Relaxed structures from a DFT study of interstitial O near the interface of SiO2 on the polar faces of 4H-SiC

They can include metastable forms and reference structures, such as a clean host or a free molecule. Learned potentials proposed many of the starting structures, and made any amorphous part.

A periodic cell (C182H16O127Si240), relaxed in HSE06:
565
Lattice="10.6704 11.089 0 -11.524 11.089 0 -0.8096 0.6209 25.9901" pbc="T T T"
C 4.06 4.632 0.507
C 3.635 15.735 0.481
C -7.929 7.627 0.633
C 3.168 7.62 0.615
C 4.506 12.727 0.618
C 0.969 5.299 0.729
C -4.942 6.864 0.702
C 6.163 6.856 0.69
C -2.829 9.029 0.702
C 8.283 9.02 0.688
C 2.313 10.558 0.73
C -0.689 11.197 0.743
C -3.565 12.135 0.736
C 7.54 12.132 0.716
C -6.591 12.722 0.656
C 1.455 13.473 0.73
C 0.544 16.389 0.725
C 1.886 2.381 0.772
C -1.082 3.051 0.796
C -1.914 6.066 0.81
C 0.173 8.284 0.79
C -5.794 9.818 0.789
C 5.309 9.811 0.753
C -8.78 10.561 0.771
C 10.425 11.2 0.773
C -1.511 14.138 0.792
C -4.491 14.976 0.784
C 6.61 14.988 0.761
C -2.336 17.152 0.809
C -0.241 19.376 0.811
Si 2.751 5.85 1.171
Si 7.043 10.317 1.238
Si -7.897 13.986 1.241
Si 3.199 14.002 1.188
Si 2.326 16.943 1.169
Si -6.222 8.086 1.336
Si 4.882 8.078 1.305
Si 1.885 8.815 1.313
Si -4.066 10.326 1.276
Si 4.034 11.04 1.319
Si 1.014 11.748 1.333
Si 6.173 13.273 1.315
Si -5.787 16.216 1.293
Si 5.309 16.22 1.286
Si -3.666 18.405 1.344
Si 0.607 3.578 1.395
Si -2.36 4.32 1.394
Si -0.228 6.583 1.439
Si -3.245 7.321 1.351
Si -1.121 9.498 1.369
Si -7.064 11.043 1.371
Si -10.066 11.75 1.39
Si -4.929 13.264 1.359
Si 0.181 14.666 1.383
Si -2.786 15.405 1.395
Si -0.651 17.671 1.442
Si 1.469 19.908 1.352
Si -1.54 20.585 1.378
Si -1.895 12.451 1.498
Si 9.204 12.453 1.5
C 2.75 5.843 3.124
C 7.05 10.3 3.146
C 3.195 14.015 3.095
C 2.324 16.935 3.122
C -3.223 7.319 3.234
C -6.22 8.072 3.219
C 4.887 8.06 3.182
C 1.892 8.799 3.196
C -4.064 10.312 3.194
C -7.063 11.036 3.248
C 4.034 11.038 3.201
C 1.012 11.753 3.195
C -4.931 13.239 3.242
C 6.173 13.255 3.194
C -7.904 13.988 3.167
C -5.795 16.199 3.194
C 5.3 16.201 3.189
C -3.646 18.405 3.227
C 1.479 19.894 3.237
C 0.618 3.609 3.271
C -2.362 4.357 3.266
C -0.223 6.571 3.292
C -1.1 9.52 3.252
C -10.057 11.757 3.268
C -1.925 12.475 3.332
C 9.173 12.476 3.334
C 0.195 14.695 3.26
C -2.787 15.444 3.266
C -0.647 17.658 3.293
C -1.522 20.607 3.259
Si 2.715 12.31 3.722
Si 2.341 4.127 3.825
Si 4.449 6.339 3.817
Si 1.495 7.073 3.847
Si -4.506 8.571 3.836
Si 6.594 8.57 3.814
Si 3.598 9.274 3.787
Si 5.784 11.527 3.77
Si -6.215 14.476 3.845
Si 4.878 14.473 3.819
Si 1.917 15.217 3.812
Si 4.021 17.429 3.822
Si 0.208 1.895 3.925
Si -0.654 4.844 3.895
Si -3.662 5.594 3.853
Si -1.517 7.805 3.887
Si -7.49 9.306 3.868
Si 0.619 10.029 3.856
Si -2.372 10.749 3.898
Si 8.727 10.747 3.892
Si -5.353 11.517 3.865
Si -8.34 12.268 3.861
Si -0.218 12.981 3.911
Si -3.226 13.72 3.892
Si 7.867 13.723 3.888
Si -1.076 15.929 3.893
Si -4.085 16.682 3.852
Si 1.072 18.161 3.853
Si -1.941 18.89 3.887
Si 0.192 21.114 3.883
C 5.79 11.506 5.634
C 2.697 12.321 5.553
C 2.343 4.13 5.736
C -3.659 5.594 5.745
C 4.456 6.349 5.725
C 1.497 7.085 5.748
C -4.507 8.565 5.735
C 6.591 8.563 5.718
C 3.606 9.276 5.669
C -6.211 14.471 5.744
C 4.882 14.46 5.728
C 1.925 15.212 5.731
C -4.081 16.683 5.744
C 4.027 17.429 5.726
C 1.069 18.161 5.747
C 0.195 1.897 5.798
C -0.657 4.851 5.773
C -1.512 7.809 5.769
C -7.489 9.303 5.761
C 0.627 10.034 5.757
C 8.72 10.75 5.775
C -2.371 10.753 5.778
C -5.354 11.505 5.755
C -8.342 12.263 5.761
C -0.222 12.979 5.791
C -3.226 13.719 5.771
C 7.857 13.717 5.773
C -1.077 15.933 5.771
C -1.939 18.893 5.769
C 0.194 21.118 5.775
Si 4.022 11.056 5.92
Si 0.639 3.63 6.382
Si -2.375 4.357 6.373
Si 2.764 5.851 6.383
Si -0.214 6.582 6.37
Si -3.233 7.326 6.361
Si -6.212 8.064 6.369
Si 4.889 8.079 6.356
Si 1.917 8.818 6.382
Si -1.08 9.534 6.396
Si -4.08 10.276 6.395
Si 7.004 10.274 6.375
Si -7.06 11.026 6.39
Si -10.045 11.757 6.404
Si 1.084 11.757 6.378
Si -1.94 12.482 6.384
Si 9.143 12.481 6.386
Si -4.937 13.226 6.377
Si 6.137 13.208 6.371
Si -7.911 13.984 6.387
Si 3.189 13.953 6.37
Si 0.222 14.71 6.379
Si -2.793 15.448 6.371
Si -5.794 16.202 6.358
Si 5.299 16.191 6.358
Si 2.338 16.928 6.381
Si -0.64 17.664 6.37
Si -3.659 18.415 6.357
Si 1.481 19.885 6.389
Si -1.514 20.618 6.397
O 3.804 11.44 7.441
C -0.209 6.584 8.246
C -3.234 7.332 8.236
C -2.79 15.446 8.249
C -5.797 16.201 8.241
C 5.297 16.193 8.244
C -0.637 17.669 8.245
C -3.663 18.423 8.234
C 0.644 3.629 8.259
C -2.37 4.353 8.251
C 2.762 5.849 8.283
C -6.209 8.062 8.264
C 4.887 8.073 8.264
C -9.189 8.797 8.278
C 1.923 8.815 8.289
C -1.077 9.538 8.282
C -4.08 10.28 8.285
C 7.004 10.281 8.282
C -7.061 11.021 8.285
C -10.046 11.76 8.292
C 1.085 11.751 8.3
C -1.939 12.48 8.256
C 9.143 12.477 8.26
C -4.94 13.215 8.258
C 6.131 13.194 8.273
C -7.91 13.976 8.284
C 3.195 13.956 8.306
C 0.226 14.71 8.261
C 2.333 16.928 8.28
C -1.513 20.624 8.28
C 4.041 11.013 8.737
Si -1.934 6.113 8.825
Si -1.478 14.195 8.849
Si -4.53 14.947 8.834
Si 6.561 14.935 8.839
Si -2.361 17.205 8.822
Si -1.058 3.103 8.85
Si 1.055 5.348 8.912
Si -4.933 6.827 8.887
Si -7.908 7.564 8.915
Si 3.192 7.573 8.929
Si 0.206 8.302 8.903
Si -2.795 9.047 8.901
Si -5.786 9.783 8.919
Si -8.765 10.523 8.914
Si -11.763 11.267 8.908
Si -0.649 11.272 8.908
Si -3.644 12.007 8.914
Si 7.438 12.005 8.929
Si -6.64 12.741 8.938
Si -9.614 13.491 8.924
Si 1.495 13.484 8.944
Si -7.49 15.7 8.918
Si 3.601 15.69 8.923
Si 0.628 16.431 8.911
Si -5.361 17.919 8.886
Si -0.228 19.389 8.899
Si -3.227 20.138 8.899
Si 5.35 9.746 9.017
Si 2.29 10.502 9.072
Si 4.469 12.786 9.113
C -1.045 3.092 10.71
C -1.934 6.119 10.673
C -1.47 14.184 10.71
C -4.541 14.938 10.683
C 6.557 14.935 10.694
C -2.364 17.213 10.67
C 1.053 5.343 10.82
C -4.931 6.829 10.784
C -7.905 7.57 10.82
C 3.191 7.574 10.841
C 0.195 8.293 10.798
C -2.799 9.046 10.796
C -5.787 9.784 10.822
C -8.769 10.526 10.8
C -11.766 11.275 10.799
C -0.668 11.279 10.805
C -3.645 12.013 10.824
C 7.444 12.014 10.845
C -9.616 13.5 10.828
C -7.486 15.7 10.823
C 3.608 15.703 10.835
C 0.624 16.431 10.822
C -5.362 17.922 10.787
C -0.234 19.385 10.789
C -3.231 20.139 10.798
C 5.318 9.774 10.902
C 2.287 10.512 10.928
C -6.644 12.74 10.865
C 1.486 13.496 10.858
C 4.462 12.785 11.003
Si -2.365 4.354 11.097
Si -2.792 15.445 11.09
Si -5.327 5.094 11.395
Si -0.259 6.56 11.398
Si -3.215 7.299 11.385
Si -9.201 8.802 11.415
Si -1.083 9.545 11.398
Si -4.077 10.281 11.437
Si -10.052 11.766 11.405
Si -4.919 13.254 11.447
Si -5.754 16.182 11.389
Si -0.686 17.651 11.395
Si -3.644 18.391 11.388
Si -1.511 20.633 11.395
Si -1.51 1.426 11.46
Si 0.604 3.622 11.457
Si 2.764 5.843 11.46
Si -6.196 8.06 11.461
Si 4.9 8.052 11.502
Si 1.883 8.784 11.476
Si 7.027 10.282 11.476
Si -7.075 10.999 11.476
Si 4.014 11.007 11.546
Si 1.026 11.773 11.463
Si -1.939 12.518 11.456
Si 6.194 13.269 11.511
Si -7.923 13.991 11.498
Si 0.175 14.711 11.467
Si 2.335 16.938 11.458
Si 3.166 14.014 11.562
C -2.358 4.334 12.821
C -2.787 15.429 12.813
C -5.279 5.082 13.276
C -0.287 6.531 13.298
C -3.196 7.269 13.279
C -9.22 8.798 13.288
C 1.868 8.78 13.344
C -1.082 9.56 13.268
C -4.079 10.28 13.324
C -10.047 11.768 13.261
C 1.037 11.776 13.311
C -5.709 16.17 13.269
C -0.715 17.623 13.294
C -3.625 18.36 13.284
C -1.508 20.648 13.264
C -1.51 1.453 13.438
C 0.565 3.627 13.409
C 2.783 5.855 13.365
C 4.916 8.049 13.437
C -6.179 8.055 13.402
C 7.026 10.282 13.357
C -7.077 10.98 13.399
C -1.945 12.544 13.435
C -4.904 13.267 13.378
C 6.209 13.273 13.433
C 0.131 14.719 13.422
C 2.353 16.952 13.363
C 4.016 10.98 13.457
C -7.941 14.009 13.459
C 3.146 14.025 13.512
Si -0.901 4.795 13.844
Si -3.456 5.437 13.793
Si -1.503 7.814 13.844
Si -1.336 15.886 13.845
Si -3.889 16.526 13.789
Si -1.929 18.904 13.845
Si -2.731 2.886 13.898
Si -6.545 6.301 13.924
Si 4.552 6.291 13.934
Si 1.414 7.055 13.921
Si -10.478 10.048 13.88
Si 0.61 10.046 13.913
Si -2.372 10.776 13.929
Si 8.736 10.776 13.944
Si -3.173 13.973 13.871
Si 0.991 18.166 13.893
Si 0.228 1.875 13.991
Si 2.248 4.192 14.043
Si -4.434 8.526 13.956
Si 6.665 8.524 13.977
Si -7.543 9.216 14.028
Si -5.356 11.519 13.962
Si 5.747 11.519 14.001
Si -8.362 12.235 13.957
Si 2.726 12.244 14.004
Si -0.214 12.97 14.021
Si -6.176 14.502 13.958
Si 4.924 14.511 13.99
Si 3.551 9.21 14.071
Si 1.808 15.297 14.062
C -2.364 4.419 15.138
C -2.811 15.499 15.13
H 0.828 18.243 15.34
H 1.244 7.089 15.369
O -1.561 7.944 15.474
O -10.426 10.217 15.524
O -1.979 19.03 15.475
O 4.788 6.147 15.561
O -6.311 6.172 15.554
O -4.108 8.56 15.586
O 7.001 8.556 15.604
O -7.775 8.941 15.646
O 0.651 10.217 15.557
O -2.368 10.512 15.559
O 8.751 10.509 15.572
O -5.463 11.534 15.579
O 5.64 11.518 15.614
O -8.57 12.115 15.587
O 2.509 12.123 15.631
O -6.011 14.709 15.589
O 5.093 14.737 15.616
O 0.431 1.661 15.651
O 1.996 4.478 15.66
O 3.321 8.934 15.685
O -0.018 12.755 15.683
O 1.538 15.595 15.671
Si -2.614 9.002 16.123
Si -3.027 20.087 16.133
H -2.376 4.467 16.223
Si -9.994 11.634 16.214
Si 1.082 11.636 16.245
H -2.829 15.539 16.215
Si -6.342 15.987 16.523
Si 4.748 16.023 16.534
H -0.694 1.781 17.086
Si 2.4 5.125 17.098
O 2.447 6.739 17.109
Si 3.072 8.238 17.141
Si -8.028 8.254 17.107
Si -5.313 11.841 17.143
H -1.133 12.854 17.101
Si 1.956 16.24 17.103
O 1.999 17.853 17.094
Si 5.796 11.839 17.172
O -4.081 12.863 17.326
O 7.026 12.868 17.331
O -7.648 15.641 17.408
O 3.436 15.677 17.409
O -4.844 5.299 17.672
O -2.354 8.946 17.69
O -6.644 12.559 17.74
O -5.259 16.354 17.658
O -2.768 20.029 17.699
O -6.572 8.189 17.79
O 4.53 8.188 17.821
O -9.877 11.5 17.815
O 1.211 11.489 17.843
O 4.463 12.554 17.763
O -1.074 1.568 17.947
O -5.046 10.41 17.864
O 6.071 10.411 17.895
O -1.517 12.632 17.959
O -9.017 9.11 18.058
O 2.072 9.087 18.088
O 1.502 4.578 18.326
O 1.066 15.689 18.334
Si -2.928 13.244 18.39
Si 8.184 13.259 18.385
O -2.391 3.791 18.51
O -2.819 14.865 18.515
Si -5.533 9.072 18.638
O -2.158 6.486 18.718
Si 5.574 9.072 18.662
O -2.586 17.566 18.711
Si -2.72 7.992 18.937
Si -9.624 10.328 18.933
Si -3.137 19.073 18.943
O -4.33 8.076 19.041
Si 1.469 10.314 18.955
Si -6.978 13.305 19.142
O -4.746 19.165 19.061
Si 4.117 13.313 19.155
Si -5.231 5.048 19.266
O -8.539 13.688 19.282
O 2.556 13.703 19.274
Si -5.655 16.123 19.253
O -6.052 14.572 19.426
O 5.042 14.584 19.425
Si -2.41 5.079 19.491
Si -2.839 16.16 19.488
Si 1.881 3.705 19.651
H -6.278 5.943 19.749
O 0.059 10.014 19.669
Si 1.45 14.806 19.651
H -6.703 17.025 19.721
O -0.361 21.11 19.65
O -3.364 12.546 19.783
O 7.753 12.56 19.779
O -6.25 9.551 19.989
O 4.855 9.561 20.008
O -3.883 5.233 20.143
O -4.312 16.316 20.136
O 0.525 3.006 20.192
O -8.594 10.666 20.159
O 2.501 10.657 20.177
O 0.099 14.099 20.191
O -2.068 8.602 20.266
O -6.564 12.246 20.279
O 4.515 12.261 20.303
O -2.471 19.677 20.269
O -1.316 4.852 20.649
O -1.744 15.944 20.647
Si -7.046 10.765 20.668
Si 4.049 10.77 20.684
Si -1.02 9.689 20.824
Si -1.431 20.779 20.813
O 2.434 4.656 20.871
O 2.004 15.753 20.872
Si -0.515 3.599 21.294
O -1.856 10.981 21.319
O 9.249 10.979 21.302
Si -2.858 12.256 21.282
Si 8.252 12.256 21.276
Si -0.945 14.691 21.291
O -1.554 2.461 21.741
O -1.989 13.554 21.729
O 1.051 6.694 21.754
O 0.62 17.794 21.755
O -0.252 9.008 22.076
O -0.662 20.111 22.072
Si 1.656 5.245 22.17
O -6.583 10.682 22.218
O 4.517 10.685 22.232
O -4.179 12.029 22.21
O 6.928 12.022 22.197
Si 1.223 16.344 22.167
O 0.416 4.218 22.487
O -0.015 15.313 22.485
Si 0.191 7.627 22.758
Si -0.232 18.73 22.762
Si -5.479 11.53 23.064
Si 5.632 11.534 23.061
O -1.126 6.784 23.217
O -1.551 17.886 23.219
O 2.537 5.499 23.504
O 2.107 16.608 23.495
O -6.305 12.659 23.84
O 4.816 12.677 23.827
O 1.145 7.904 24.04
O 0.719 19.014 24.046
O -2.26 4.459 24.118
O -2.694 15.554 24.121
O -7.41 14.787 24.237
O 3.67 14.796 24.207
O -1.317 2.037 24.337
O -6.015 5.997 24.305
O -7.166 8.181 24.28
O -4.424 8.248 24.289
O 3.938 8.182 24.27
O 2.367 10.104 24.314
O -2.395 10.372 24.333
O -4.94 10.653 24.297
O 6.175 10.658 24.293
O -0.011 11.258 24.321
O 2.208 12.659 24.34
O -1.78 13.122 24.317
O -6.447 17.078 24.31
O -4.847 19.338 24.274
O -2.807 21.472 24.341
O -8.71 10.12 24.351
O -11.093 11.241 24.35
O -8.899 12.673 24.384
Si -1.506 5.874 24.488
Si -1.932 16.968 24.485
Si -7.844 16.262 24.609
Si 3.254 16.275 24.591
Si 3.651 13.298 24.727
Si -5.78 7.516 24.825
Si 5.323 7.511 24.814
Si -8.658 8.565 24.775
Si 2.439 8.554 24.756
Si -3.79 9.674 24.838
Si 7.323 9.67 24.827
Si -7.446 13.292 24.762
Si -9.595 11.322 24.92
Si 1.494 11.317 24.878
Si -1.479 11.627 24.877
Si 9.638 11.629 24.901
Si -2.286 3.122 25.06
Si -2.732 14.211 25.059
O -0.1 5.665 25.309
O 7.038 13.229 25.336
O -0.525 16.759 25.304
O -2.546 6.758 25.368
O -4.082 13.234 25.352
O -2.97 17.853 25.368
H 0.547 14.119 25.627
H 0.994 3.01 25.668
H -4.829 4.532 25.658
H -0.674 8.851 25.688
H 4.471 10.435 25.651
H -6.635 10.451 25.687
H -5.271 15.582 25.68
H -1.067 19.951 25.707
